| compound | space group | case | functional | remark | result |
|---|---|---|---|---|---|
| sodium lithium cobalt nitride Na3Li2Co3N3 | P-62m | - | DFT (r2SCAN) | - | largest atomic magnetic moment 1.64 μ_B; saturation magnetization 0.00 T; energy by which FM order is favored over the best competing order -392 meV per magnetic atom |
| rubidium technetium iodide Rb2TcI6 | Fm-3m | - | DFT (r2SCAN) | - | density 4.56 g/cm3; decomposition energy ΔE_d (compound minus competing phases) -47 meV/atom; cohesive energy (E_coh) 2.65 eV atom⁻¹ |
| MgSc2GeSi | Cmmm | - | DFT (PBE) | - | density 3.73 g/cm3; cohesive energy (E_coh) 4.29 eV atom⁻¹; D(E_F) 0.35 per eV per atom |
| manganese iridium arsenide MnIrAs | P2_1/m | - | DFT (r2SCAN) | the magnetic order is undecided | largest atomic magnetic moment 3.88 μ_B; saturation magnetization 0.00 T; magnitude of the spin polarisation P at the Fermi energy 0.0 %; energy by which FM order is favored over the best competing order -1.9 meV per magnetic atom |
| lithium scandium niobium oxide LiSc2NbO6 | Pmn2_1 | - | DFT (r2SCAN) | - | enthalpy of formation -3.3 eV atom⁻¹ |
| CaNiH3 | Pm-3m | - | DFT (PBEsol) | - | density 4.02 g/cm3; D(E_F) 0.17 per eV per atom |
| intermetallic Ti3Fe2Co2Sn | R-3m | double counting: fixed, kelvin: 600 | PBEsol+DMFT at 600 K with a fixed double counting, paramagnetic | - | charge gap of the paramagnetic DMFT solution 0.0 eV; ratio of the DMFT effective mass to the band mass 1.8; γ per formula unit (DMFT) 43.3 mJ/(mol K²); max. long-lived local moment m_z (DMFT, PM phase) 0.5 μ_B; highest DMFT-calculated instantaneous local moment along the quantization axis 1.72 μ_B |
| ReO2Cl3 | P-1 | - | r²SCAN+rVV10 | - | enthalpy of formation -1.2 eV atom⁻¹ |